Calculated properties

Within harmonic transition-state theory on rev-vdW-DF2, the reaction H2O* + O* → 2 OH* on Si-terminated IrSi(011) (axes b < a < c) (remark: this method missed its lab check on barriers) is found to have a base-10 logarithm of the per-site forward rate constant in s⁻¹ at 200 °C and unit coverages of 13.0, a base-10 logarithm of the per-site forward rate constant in s⁻¹ at 300 °C and unit coverages of 13.1, a base-10 logarithm of the per-site forward rate constant in s⁻¹ at 400 °C and unit coverages of 13.1 and a log10 kb (s⁻¹ per site, unit coverages) at 300 °C of -4.3.
*MoF4 → *MoF3 + *F over Mo(110) was studied in harmonic transition-state theory on optB88-vdW//rev-vdW-DF2 (remark: the same calculation in rev-vdW-DF2 missed its lab check on barriers), where its log10 of the forward rate coefficient in s⁻¹ at 200 °C equals 7.7, its log10 of the forward rate coefficient in s⁻¹ at 300 °C equals 8.6, its log10 of the forward rate coefficient in s⁻¹ at 400 °C equals 9.2 and its log10 kb (s⁻¹ per site, unit coverages) at 300 °C equals 7.5.
Within harmonic transition-state theory on RPBE//rev-vdW-DF2, the reaction Ru(Me-amd)2(CO)2* + H* → Ru(Me-amd)(CO)2* + HMe-amd* on Ru(10-15) (HMe-amd: N,N'-dimethylacetamidine, Me-amd: N,N'-dimethylacetamidinate) (remark: a lower path, on which other bonds change too, may exist; only an estimate, as no saddle converged; further bonds break past the saddle) is found to have a base-10 logarithm of the per-site forward rate constant in s⁻¹ at 200 °C and unit coverages of 3.1, a base-10 logarithm of the per-site forward rate constant in s⁻¹ at 300 °C and unit coverages of 5.0, a base-10 logarithm of the per-site forward rate constant in s⁻¹ at 400 °C and unit coverages of 6.4 and a log10 kb (s⁻¹ per site, unit coverages) at 300 °C of -8.2.
the surface step H2O* + Cl* → HCl* + OH* on the Al/Sc-terminated (111) face of Al3Sc was studied in harmonic transition-state theory on optB88-vdW//rev-vdW-DF2 (remark: the same calculation in rev-vdW-DF2 missed its lab check on barriers), where its base-10 logarithm of the per-site forward rate constant in s⁻¹ at 200 °C and unit coverages equals 3.4, its base-10 logarithm of the per-site forward rate constant in s⁻¹ at 300 °C and unit coverages equals 4.7, its base-10 logarithm of the per-site forward rate constant in s⁻¹ at 400 °C and unit coverages equals 5.6 and its log10 kb (s⁻¹ per site, unit coverages) at 300 °C equals 9.0.
Within harmonic transition-state theory on rev-vdW-DF2, HF* → F* + H* on Si-terminated TaSi2(10-12) (remark: this method missed its lab check on barriers) is found to have a log10 of the forward rate coefficient in s⁻¹ at 200 °C of 10.8, a log10 of the forward rate coefficient in s⁻¹ at 300 °C of 10.8, a log10 of the forward rate coefficient in s⁻¹ at 400 °C of 10.9, a log10 kb (s⁻¹ per site, unit coverages) at 300 °C of 0.3 and a log10 of the reactive sticking probability at 300 °C of -1.2.
Within harmonic transition-state theory on optB88-vdW//rev-vdW-DF2, NH3* + F* → NH2* + HF* on the Si-terminated (10-11) surface of hexagonal MoSi2 (remark: the same calculation in rev-vdW-DF2 missed its lab check on barriers) is found to have a base-10 logarithm of the per-site forward rate constant in s⁻¹ at 200 °C and unit coverages of 0.4, a base-10 logarithm of the per-site forward rate constant in s⁻¹ at 300 °C and unit coverages of 2.5, a base-10 logarithm of the per-site forward rate constant in s⁻¹ at 400 °C and unit coverages of 4.0 and a log10 kb (s⁻¹ per site, unit coverages) at 300 °C of 7.0.
Within harmonic transition-state theory on optB88-vdW//rev-vdW-DF2, the reaction Al(CH3CH(CH3)O)(N(CH3)2)2* → Al(N(CH3)2)2* + CH3CH(CH3)O* on Al-terminated γ-TiAl(110) (remark: the same calculation in rev-vdW-DF2 missed its lab check on barriers) is found to have a log10 of the forward rate coefficient in s⁻¹ at 200 °C of 5.9, a log10 of the forward rate coefficient in s⁻¹ at 300 °C of 7.3, a log10 of the forward rate coefficient in s⁻¹ at 400 °C of 8.2, a log10 kb (s⁻¹ per site, unit coverages) at 300 °C of 6.5 and a log10 of the reactive sticking probability at 300 °C of 0.0.
the reaction Ti(CH3CH(CH3)O)2* → Ti(CH3CH(CH3)O)* + CH3CH(CH3)O* on N/Ti-terminated TiN(100) was studied in harmonic transition-state theory on r2SCAN+rVV10//rev-vdW-DF2 (remark: the same calculation in rev-vdW-DF2 missed its lab check on barriers), where its log10 of the forward rate coefficient in s⁻¹ at 200 °C equals -10.4, its log10 of the forward rate coefficient in s⁻¹ at 300 °C equals -6.3, its log10 of the forward rate coefficient in s⁻¹ at 400 °C equals -3.5 and its log10 kb (s⁻¹ per site, unit coverages) at 300 °C equals 8.3.
the reaction Ir(cyclo[C(CHCH3)CHCHCHCH])* → Ir* + cyclo[C(CHCH3)CHCHCHCH]* on Ir(111) precovered with 5.8 O per nm² (1.03 nm² cell) was studied in harmonic transition-state theory on optB88-vdW//rev-vdW-DF2 (remark: the same calculation in rev-vdW-DF2 missed its lab check on clean surfaces' barriers; the path may rise further; only an estimate, as no saddle converged), where its log10 of the forward rate coefficient in s⁻¹ at 200 °C equals -8.0, its log10 of the forward rate coefficient in s⁻¹ at 300 °C equals -4.8, its log10 of the forward rate coefficient in s⁻¹ at 400 °C equals -2.6 and its log10 kb (s⁻¹ per site, unit coverages) at 300 °C equals -4.5.
Within harmonic transition-state theory on RPBE//rev-vdW-DF2, *HCO → *CH + *O over Rh(111) is found to have a log10 of the forward rate coefficient in s⁻¹ at 200 °C of -1.5, a log10 of the forward rate coefficient in s⁻¹ at 300 °C of 1.0, a log10 of the forward rate coefficient in s⁻¹ at 400 °C of 2.8 and a log10 kb (s⁻¹ per site, unit coverages) at 300 °C of -1.3.
Within harmonic transition-state theory on rev-vdW-DF2, the surface reaction CH2NH2_ads → CH2_ads + NH2_ads at the Al/Ni-terminated (110) surface of NiAl (remark: this method missed its lab check on barriers) is found to have a log10 of the forward rate coefficient in s⁻¹ at 200 °C of 2.0, a log10 of the forward rate coefficient in s⁻¹ at 300 °C of 4.1, a log10 of the forward rate coefficient in s⁻¹ at 400 °C of 5.5 and a log10 kb (s⁻¹ per site, unit coverages) at 300 °C of 3.9.
*CHNHC → *CNHC + *H over Ni(111) was studied in harmonic transition-state theory on RPBE//rev-vdW-DF2, where its log10 of the forward rate coefficient in s⁻¹ at 200 °C equals 3.4, its log10 of the forward rate coefficient in s⁻¹ at 300 °C equals 5.2, its log10 of the forward rate coefficient in s⁻¹ at 400 °C equals 6.4 and its log10 kb (s⁻¹ per site, unit coverages) at 300 °C equals 6.7.
Within harmonic transition-state theory on RPBE//rev-vdW-DF2, the reaction CHCN* → CH* + CN* on Si-terminated NiSi2(111) is found to have a log10 of the forward rate coefficient in s⁻¹ at 200 °C of -5.8, a log10 of the forward rate coefficient in s⁻¹ at 300 °C of -2.5, a log10 of the forward rate coefficient in s⁻¹ at 400 °C of -0.2 and a log10 kb (s⁻¹ per site, unit coverages) at 300 °C of 2.2.
Within harmonic transition-state theory on RPBE//rev-vdW-DF2, the reaction NiF* → Ni* + F* on Ni/Si-terminated NiSi(111) (remark: a bond is so stretched that an adsorbate may be little more than its pieces; no saddle was found on the path) is found to have a log10 of the forward rate coefficient in s⁻¹ at 200 °C of 13.0, a log10 of the forward rate coefficient in s⁻¹ at 300 °C of 13.1 and a log10 of the forward rate coefficient in s⁻¹ at 400 °C of 13.1.
the surface reaction CH3N(C)CHCH2N(CH2)CH2_ads → CH3N(C)CHCH2_ads + CH2NCH2_ads at the Al/Co-terminated (110) surface of CoAl was studied in harmonic transition-state theory on optB88-vdW//rev-vdW-DF2 (remark: the same calculation in rev-vdW-DF2 missed its lab check on barriers), where its log10 of the forward rate coefficient in s⁻¹ at 200 °C equals 5.0, its log10 of the forward rate coefficient in s⁻¹ at 300 °C equals 6.5, its log10 of the forward rate coefficient in s⁻¹ at 400 °C equals 7.6 and its log10 kb (s⁻¹ per site, unit coverages) at 300 °C equals -1.0.
Within harmonic transition-state theory on optB88-vdW//rev-vdW-DF2, the reaction cyclo[CH2CH2CHCHCH]* → CpH* + H* on Al-terminated θ-CuAl2(001) (remark: the same calculation in rev-vdW-DF2 missed its lab check on barriers) is found to have a log10 of the forward rate coefficient in s⁻¹ at 200 °C of 2.8, a log10 of the forward rate coefficient in s⁻¹ at 300 °C of 4.6, a log10 of the forward rate coefficient in s⁻¹ at 400 °C of 5.9 and a log10 kb (s⁻¹ per site, unit coverages) at 300 °C of 6.1.
Within harmonic transition-state theory on r2SCAN+rVV10//rev-vdW-DF2, the splitting of surface-bound HBr into adsorbed bromine and hydrogen atoms on W(110) (remark: the same calculation in rev-vdW-DF2 missed its lab check on barriers; the saddle is mainly another motion than the bond's breaking) is found to have a log10 of the forward rate coefficient in s⁻¹ at 200 °C of 12.5, a log10 of the forward rate coefficient in s⁻¹ at 300 °C of 12.5, a log10 of the forward rate coefficient in s⁻¹ at 400 °C of 12.4, a log10 kb (s⁻¹ per site, unit coverages) at 300 °C of -10.8 and a log10 of the reactive sticking probability at 300 °C of 0.0.
Within harmonic transition-state theory on rev-vdW-DF2, *CH3CHCH2 → *CH3CHCH + *H on t-WSi2(112) (tetragonal phase, Si-terminated) (remark: this method missed its lab check on barriers) is found to have a log10 of the forward rate coefficient in s⁻¹ at 200 °C of 2.6, a log10 of the forward rate coefficient in s⁻¹ at 300 °C of 4.4, a log10 of the forward rate coefficient in s⁻¹ at 400 °C of 5.7, a log10 kb (s⁻¹ per site, unit coverages) at 300 °C of 2.4 and a log10 of the reactive sticking probability at 300 °C of -2.4.
Within harmonic transition-state theory on RPBE//rev-vdW-DF2, the reaction SiH2Cl2* → SiHCl2* + H* on Si-terminated CoSi2(111) precovered with 6.3 CH2CHCH2 per nm² (1.12 nm² cell) (remark: the surface itself rearranges; the search may have missed a lower arrangement of the layer; the barrier may be too low, as DFT didn't follow the whole path; a lower path may have been missed; the reactant is unbound in this method, so this means little) is found to have a log10 of the forward rate coefficient in s⁻¹ at 200 °C of -16.4, a log10 of the forward rate coefficient in s⁻¹ at 300 °C of -11.5 and a log10 of the forward rate coefficient in s⁻¹ at 400 °C of -8.0.
Within harmonic transition-state theory on r2SCAN+rVV10//rev-vdW-DF2, the reaction TiI4* + Si* → TiI3* + SiI* on Si-terminated C49-TiSi2(021) (axes a < c < b) (remark: the same calculation in rev-vdW-DF2 missed its lab check on barriers; the surface itself rearranges) is found to have a base-10 logarithm of the per-site forward rate constant in s⁻¹ at 200 °C and unit coverages of 7.9, a base-10 logarithm of the per-site forward rate constant in s⁻¹ at 300 °C and unit coverages of 8.7, a base-10 logarithm of the per-site forward rate constant in s⁻¹ at 400 °C and unit coverages of 9.3 and a log10 kb (s⁻¹ per site, unit coverages) at 300 °C of 6.0.
Within harmonic transition-state theory on r2SCAN+rVV10//rev-vdW-DF2, the formation of AlI2* and CH3CH(CH3)O* from Al(CH3CH(CH3)O)I2* on the Al3Ti(110) surface terminated by aluminum (remark: the same calculation in rev-vdW-DF2 missed its lab check on barriers) is found to have a log10 of the forward rate coefficient in s⁻¹ at 200 °C of 3.5, a log10 of the forward rate coefficient in s⁻¹ at 300 °C of 5.1, a log10 of the forward rate coefficient in s⁻¹ at 400 °C of 6.3, a log10 kb (s⁻¹ per site, unit coverages) at 300 °C of 8.5 and a log10 of the reactive sticking probability at 300 °C of 0.0.
the TiSi(210) surface reaction SiH2I2* → SiH2I* + I* (Si-terminated slab, cell edges b < c < a) was studied in harmonic transition-state theory on optB88-vdW//rev-vdW-DF2 (remark: the same calculation in rev-vdW-DF2 missed its lab check on barriers; it probably has a faster way to split; no saddle, as the path falls straight to the products), where its log10 of the forward rate coefficient in s⁻¹ at 200 °C equals 13.0, its log10 of the forward rate coefficient in s⁻¹ at 300 °C equals 12.9, its log10 of the forward rate coefficient in s⁻¹ at 400 °C equals 12.9, its log10 kb (s⁻¹ per site, unit coverages) at 300 °C equals 9.6 and its log10 of the reactive sticking probability at 300 °C equals 0.0.
Within harmonic transition-state theory on rev-vdW-DF2, the reaction SiClI2* → SiClI* + I* on Ru/Si-terminated CsCl-type RuSi(110) (remark: this method missed its lab check on barriers) is found to have a log10 of the forward rate coefficient in s⁻¹ at 200 °C of 7.5, a log10 of the forward rate coefficient in s⁻¹ at 300 °C of 8.4, a log10 of the forward rate coefficient in s⁻¹ at 400 °C of 9.0 and a log10 kb (s⁻¹ per site, unit coverages) at 300 °C of 8.7.
Within harmonic transition-state theory on RPBE//rev-vdW-DF2, *SiH4 + *Cl → *SiH3 + *HCl on Cu(111) is found to have a base-10 logarithm of the per-site forward rate constant in s⁻¹ at 200 °C and unit coverages of 4.9, a base-10 logarithm of the per-site forward rate constant in s⁻¹ at 300 °C and unit coverages of 6.3, a base-10 logarithm of the per-site forward rate constant in s⁻¹ at 400 °C and unit coverages of 7.3 and a log10 kb (s⁻¹ per site, unit coverages) at 300 °C of 6.5.
the reaction Rh(CH3)(CO)2* + H* → Rh(CO)2* + CH4* on Al/Rh-terminated RhAl(110) was studied in harmonic transition-state theory on rev-vdW-DF2 (remark: this method missed its lab check on barriers), where its base-10 logarithm of the per-site forward rate constant in s⁻¹ at 200 °C and unit coverages equals 4.5, its base-10 logarithm of the per-site forward rate constant in s⁻¹ at 300 °C and unit coverages equals 6.0, its base-10 logarithm of the per-site forward rate constant in s⁻¹ at 400 °C and unit coverages equals 7.1 and its log10 kb (s⁻¹ per site, unit coverages) at 300 °C equals -0.4.
Within harmonic transition-state theory on rev-vdW-DF2, the surface reaction CHNH2_ads → NH2_ads + CH_ads on Al3Ta(110), Al termination (remark: this method missed its lab check on barriers) is found to have a log10 of the forward rate coefficient in s⁻¹ at 200 °C of 7.2, a log10 of the forward rate coefficient in s⁻¹ at 300 °C of 8.4, a log10 of the forward rate coefficient in s⁻¹ at 400 °C of 9.2 and a log10 kb (s⁻¹ per site, unit coverages) at 300 °C of -2.0.
Within harmonic transition-state theory on RPBE//rev-vdW-DF2, Mo(NH3)F2* decomposition to Mo(NH2)F2* + H* over Mo/N-terminated β-Mo2N(001) is found to have a log10 of the forward rate coefficient in s⁻¹ at 200 °C of 1.9, a log10 of the forward rate coefficient in s⁻¹ at 300 °C of 3.7, a log10 of the forward rate coefficient in s⁻¹ at 400 °C of 5.0 and a log10 kb (s⁻¹ per site, unit coverages) at 300 °C of 0.0.
*SiCl4 → *SiCl3 + *Cl over Co(0001) was studied in harmonic transition-state theory on r2SCAN+rVV10//rev-vdW-DF2 (remark: the same calculation in rev-vdW-DF2 missed its lab check on barriers; DFT didn't follow the whole path), where its log10 of the forward rate coefficient in s⁻¹ at 200 °C equals 8.2, its log10 of the forward rate coefficient in s⁻¹ at 300 °C equals 9.0, its log10 of the forward rate coefficient in s⁻¹ at 400 °C equals 9.6, its log10 kb (s⁻¹ per site, unit coverages) at 300 °C equals -7.8 and its log10 of the reactive sticking probability at 300 °C equals -2.2.
Within harmonic transition-state theory on r2SCAN+rVV10//rev-vdW-DF2, the reaction Ru(Me-amd)2(CO)2* → Ru(Me-amd)(CO)2* + Me-amd* on Al-terminated RuAl(100) (Me-amd: N,N'-dimethylacetamidinate) (remark: the same calculation in rev-vdW-DF2 missed its lab check on barriers; the saddle is mainly another motion than the bond's breaking) is found to have a log10 of the forward rate coefficient in s⁻¹ at 200 °C of 2.0, a log10 of the forward rate coefficient in s⁻¹ at 300 °C of 3.8, a log10 of the forward rate coefficient in s⁻¹ at 400 °C of 5.1, a log10 kb (s⁻¹ per site, unit coverages) at 300 °C of -27.9 and a log10 of the reactive sticking probability at 300 °C of 0.0.
Within harmonic transition-state theory on rev-vdW-DF2, the reaction SiH3SiH2SiH2* → SiH3SiH2* + SiH2* on Si-terminated PtSi(011) (axes b < a < c) (remark: this method missed its lab check on barriers) is found to have a log10 of the forward rate coefficient in s⁻¹ at 200 °C of 6.3, a log10 of the forward rate coefficient in s⁻¹ at 300 °C of 7.4, a log10 of the forward rate coefficient in s⁻¹ at 400 °C of 8.1 and a log10 kb (s⁻¹ per site, unit coverages) at 300 °C of 3.7.
Within harmonic transition-state theory on rev-vdW-DF2, the reaction Ta(N(CH3)2)(NH3)* → Ta(N(CH3)2)* + NH3* on N-terminated ε-TaN(10-11) (remark: this method missed its lab check on barriers) is found to have a log10 of the forward rate coefficient in s⁻¹ at 200 °C of 4.6, a log10 of the forward rate coefficient in s⁻¹ at 300 °C of 6.0, a log10 of the forward rate coefficient in s⁻¹ at 400 °C of 7.0 and a log10 kb (s⁻¹ per site, unit coverages) at 300 °C of 3.0.
Within harmonic transition-state theory on r2SCAN+rVV10//rev-vdW-DF2, the reaction Si3H8* → SiH3SiH2* + SiH3* on Sc/Si-terminated ScSi(010) (axes c < a < b) (remark: the same calculation in rev-vdW-DF2 missed its lab check on barriers; it probably has a faster way to split) is found to have a log10 of the forward rate coefficient in s⁻¹ at 200 °C of 11.7, a log10 of the forward rate coefficient in s⁻¹ at 300 °C of 12.0, a log10 of the forward rate coefficient in s⁻¹ at 400 °C of 12.3, a log10 kb (s⁻¹ per site, unit coverages) at 300 °C of 6.0 and a log10 of the reactive sticking probability at 300 °C of 0.0.